## hexagonal germania, hydrogen interstitial, charge 0, spin 1/2, about C1 symmetry, nucleus: Ge with 4 O at 1.73 to 1.75 Å, 3.21 Å from the atom with the most spin
r2SCAN on HSE06 geometries results
remark: this charge is never the stable one
quadrupole coupling eQVzz/h of ⁷³Ge: 12.9 MHz
net spin on the atom (in its Voronoi cell): 0.018 electrons

## aluminum nitride, germanium replacing nitrogen, charge +1, spin 1, about Cs symmetry, nucleus: Ge with 4 Al at 2.28 to 2.42 Å, part of the defect and with the most spin
DD-PBE0 on HSE06 geometries results
quadrupole coupling eQVzz/h of ⁷³Ge: 140 MHz
net spin on the atom (in its Voronoi cell): 0.928 electrons

## 4H-silicon carbide (space group P63mc), germanium replacing silicon paired with a carbon vacancy, 4H polytype, charge +1, spin 1/2, on the hexagonal site of Si and the quasi-cubic site of C, about Cs symmetry, nucleus: Ge with 3 C at 1.95 to 2.01 Å, part of the defect, 3.12 Å from the atom with the most spin
r2SCAN on HSE06 geometries results
quadrupole coupling eQVzz/h of ⁷³Ge: -40.7 MHz
net spin on the atom (in its Voronoi cell): 0.141 electrons

## beta-Ga2O3 (space group C2/m), Ge on Ga's site next to a vacancy of Ga, charge -1, spin 1/2, on the Ga site with 4 O at a mean 1.84 Å and the Ga site with 4 O at a mean 1.84 Å, about Cs symmetry, nucleus: Ge with 6 O at 1.84 to 1.95 Å, part of the defect, 3.82 Å from the atom with the most spin
DD-PBE0 on HSE06 geometries results
remark: this charge is never the stable one
quadrupole coupling eQVzz/h of ⁷³Ge: 42.3 MHz
net spin on the atom (in its Voronoi cell): 0.000 electrons

## β-Si3N4 (space group P63/m), C on N's site next to Ge on Si's site, charge 0, spin 1/2, on the N site with 3 Si at a mean 1.73 Å, about Cs symmetry, nucleus: Ge with 3 N at 1.82 Å and 1 C at 1.86 Å, part of the defect, 1.86 Å from the atom with the most spin
r2SCAN on HSE06 geometries results
quadrupole coupling eQVzz/h of ⁷³Ge: 40.2 MHz
net spin on the atom (in its Voronoi cell): 0.005 electrons

## α-quartz silica, carbon replacing silicon paired with germanium replacing silicon, charge +1, spin 1/2, about C1 symmetry, nucleus: Ge with 4 O at 1.71 to 1.82 Å, part of the defect, 4.14 Å from the atom with the most spin
r2SCAN on HSE06 geometries results
quadrupole coupling eQVzz/h of ⁷³Ge: -55.0 MHz
net spin on the atom (in its Voronoi cell): 0.000 electrons